- RuPr₂NaO₆ (P2₁/c): r2SCAN maximum altermagnetic spin splitting 0.13 eV, avg. altermagnetic splitting ΔE_avg 0.021 eV, altermagnetic (AM) stabilisation energy ΔE = min(E_non-AM) − min(EAM) 0.3 meV per magnetic atom
- MnNa₂Cl₄ (Pbam): r2SCAN+U maximum altermagnetic spin splitting 0.03 eV, avg. altermagnetic splitting ΔE_avg 0.003 eV, altermagnetic (AM) stabilisation energy ΔE = min(E_non-AM) − min(EAM) 0.0 meV per magnetic atom
- Mn5H2F8 (I41md): r2SCAN+U maximum altermagnetic spin splitting 0.57 eV, avg. altermagnetic splitting ΔE_avg 0.134 eV, altermagnetic (AM) stabilisation energy ΔE = min(E_non-AM) − min(EAM) 4.5 meV per magnetic atom
- CoMn₂H₇ (Imm2): r2SCAN maximum altermagnetic spin splitting 0.58 eV, avg. altermagnetic splitting ΔE_avg 0.126 eV, altermagnetic (AM) stabilisation energy ΔE = min(E_non-AM) − min(EAM) 0.3 meV per magnetic atom
- Mn₂K₂OS₂ (I4/mmm): r2SCAN+rVV10 maximum altermagnetic spin splitting 1.17 eV, avg. altermagnetic splitting ΔE_avg 0.508 eV, altermagnetic (AM) stabilisation energy ΔE = min(E_non-AM) − min(EAM) 0.0 meV per magnetic atom
- NiCoO(PO4) (C2/c): r2SCAN+rVV10 maximum altermagnetic spin splitting 0.45 eV, avg. altermagnetic splitting ΔE_avg 0.069 eV, altermagnetic (AM) stabilisation energy ΔE = min(E_non-AM) − min(EAM) 0.0 meV per magnetic atom
- TaRbF₅ (C2/c): r2SCAN+rVV10 maximum altermagnetic spin splitting 0.01 eV, avg. altermagnetic splitting ΔE_avg 0.004 eV, altermagnetic (AM) stabilisation energy ΔE = min(E_non-AM) − min(EAM) 0.0 meV per magnetic atom
- modified pyrochlore Fe₂RbF₆: r2SCAN+U maximum altermagnetic spin splitting 0.00 eV, avg. altermagnetic splitting ΔE_avg 0.001 eV, altermagnetic (AM) stabilisation energy ΔE = min(E_non-AM) − min(EAM) 2.6 meV per magnetic atom
- FeNaO₂ (I4̄2d): r2SCAN+U maximum altermagnetic spin splitting 0.15 eV, altermagnetic (AM) stabilisation energy ΔE = min(E_non-AM) − min(EAM) 64.7 meV per magnetic atom
- low-temperature orthorhombic NiLa₂O₄: r2SCAN+U maximum altermagnetic spin splitting 0.14 eV, avg. altermagnetic splitting ΔE_avg 0.015 eV, altermagnetic (AM) stabilisation energy ΔE = min(E_non-AM) − min(EAM) -0.2 meV per magnetic atom
- ThCrO₃ (Pnma): r2SCAN+U maximum altermagnetic spin splitting 0.03 eV, avg. altermagnetic splitting ΔE_avg 0.006 eV, altermagnetic (AM) stabilisation energy ΔE = min(E_non-AM) − min(EAM) 2.2 meV per magnetic atom
- OsF₅ (C222₁): r2SCAN+rVV10 maximum altermagnetic spin splitting 0.06 eV, avg. altermagnetic splitting ΔE_avg 0.013 eV, altermagnetic (AM) stabilisation energy ΔE = min(E_non-AM) − min(EAM) 0.3 meV per magnetic atom
- Mn4O(CN2)3 (C2): r2SCAN maximum altermagnetic spin splitting 0.36 eV, avg. altermagnetic splitting ΔE_avg 0.054 eV, altermagnetic (AM) stabilisation energy ΔE = min(E_non-AM) − min(EAM) 15.4 meV per magnetic atom
- PdZnF₄ (I4₁md): r2SCAN maximum altermagnetic spin splitting 0.36 eV, avg. altermagnetic splitting ΔE_avg 0.053 eV, altermagnetic (AM) stabilisation energy ΔE = min(E_non-AM) − min(EAM) 6.2 meV per magnetic atom
- CrTiF7 (Imma): r2SCAN+U maximum altermagnetic spin splitting 0.07 eV, avg. altermagnetic splitting ΔE_avg 0.012 eV, altermagnetic (AM) stabilisation energy ΔE = min(E_non-AM) − min(EAM) 0.0 meV per magnetic atom
- FeKCl₃ (Pnma): r2SCAN+U maximum altermagnetic spin splitting 0.02 eV, avg. altermagnetic splitting ΔE_avg 0.001 eV, altermagnetic (AM) stabilisation energy ΔE = min(E_non-AM) − min(EAM) 0.0 meV per magnetic atom
- FeAgOF₂ (Imma): r2SCAN maximum altermagnetic spin splitting 0.25 eV, avg. altermagnetic splitting ΔE_avg 0.046 eV, altermagnetic (AM) stabilisation energy ΔE = min(E_non-AM) − min(EAM) 46.2 meV per magnetic atom
- CrCo₂Br₆ (Pnnm): r2SCAN+U+rVV10 maximum altermagnetic spin splitting 0.33 eV, avg. altermagnetic splitting ΔE_avg 0.107 eV, altermagnetic (AM) stabilisation energy ΔE = min(E_non-AM) − min(EAM) 10.7 meV per magnetic atom
- PtNi₂Mg₄O₈ (C2/m): r2SCAN+U maximum altermagnetic spin splitting 0.40 eV, avg. altermagnetic splitting ΔE_avg 0.060 eV, altermagnetic (AM) stabilisation energy ΔE = min(E_non-AM) − min(EAM) 33.6 meV per magnetic atom
- double perovskite RuGdSr₂O₆: r2SCAN maximum altermagnetic spin splitting 0.13 eV, avg. altermagnetic splitting ΔE_avg 0.018 eV, altermagnetic (AM) stabilisation energy ΔE = min(E_non-AM) − min(EAM) 1.5 meV per magnetic atom
- MoVMgO₄ (C222₁): r2SCAN+U maximum altermagnetic spin splitting 0.22 eV, avg. altermagnetic splitting ΔE_avg 0.037 eV, altermagnetic (AM) stabilisation energy ΔE = min(E_non-AM) − min(EAM) 1.7 meV per magnetic atom
- Fe₂O₅P (C2/c): r2SCAN+U maximum altermagnetic spin splitting 0.55 eV, avg. altermagnetic splitting ΔE_avg 0.192 eV, altermagnetic (AM) stabilisation energy ΔE = min(E_non-AM) − min(EAM) 25.7 meV per magnetic atom
- orthorhombic perovskite NiNaF₃: r2SCAN+U maximum altermagnetic spin splitting 0.09 eV, avg. altermagnetic splitting ΔE_avg 0.008 eV, altermagnetic (AM) stabilisation energy ΔE = min(E_non-AM) − min(EAM) 6.4 meV per magnetic atom
- HfMn₂Mg₄O₈ (I4/mmm): r2SCAN+U maximum altermagnetic spin splitting 0.30 eV, avg. altermagnetic splitting ΔE_avg 0.057 eV, altermagnetic (AM) stabilisation energy ΔE = min(E_non-AM) − min(EAM) 16.5 meV per magnetic atom
- FeICl (I2₁2₁2₁): r2SCAN+U maximum altermagnetic spin splitting 0.25 eV, avg. altermagnetic splitting ΔE_avg 0.066 eV, altermagnetic (AM) stabilisation energy ΔE = min(E_non-AM) − min(EAM) 5.2 meV per magnetic atom
- TcKF₅ (C2/c): r2SCAN+rVV10 maximum altermagnetic spin splitting 0.03 eV, avg. altermagnetic splitting ΔE_avg 0.007 eV, altermagnetic (AM) stabilisation energy ΔE = min(E_non-AM) − min(EAM) -0.1 meV per magnetic atom
- Fe₂O₅As (C2/c): r2SCAN+U maximum altermagnetic spin splitting 0.41 eV, avg. altermagnetic splitting ΔE_avg 0.089 eV
- FeS (P321): r2SCAN maximum altermagnetic spin splitting 0.60 eV, avg. altermagnetic splitting ΔE_avg 0.059 eV, altermagnetic (AM) stabilisation energy ΔE = min(E_non-AM) − min(EAM) 68.5 meV per magnetic atom
- VMnBr₄ (P2₁/c): r2SCAN+U maximum altermagnetic spin splitting 0.03 eV, avg. altermagnetic splitting ΔE_avg 0.006 eV, altermagnetic (AM) stabilisation energy ΔE = min(E_non-AM) − min(EAM) 1.0 meV per magnetic atom
- β-NaFeO2-type FeLiO₂: r2SCAN+U maximum altermagnetic spin splitting 0.18 eV, avg. altermagnetic splitting ΔE_avg 0.019 eV, altermagnetic (AM) stabilisation energy ΔE = min(E_non-AM) − min(EAM) 50.5 meV per magnetic atom
- orthoferrite FeSmO₃ (Pnma): r2SCAN+U maximum altermagnetic spin splitting 0.09 eV, avg. altermagnetic splitting ΔE_avg 0.012 eV, altermagnetic (AM) stabilisation energy ΔE = min(E_non-AM) − min(EAM) 30.9 meV per magnetic atom
- V₂F₇ (Pna2₁): r2SCAN+U+rVV10 maximum altermagnetic spin splitting 0.10 eV, avg. altermagnetic splitting ΔE_avg 0.016 eV, altermagnetic (AM) stabilisation energy ΔE = min(E_non-AM) − min(EAM) 0.2 meV per magnetic atom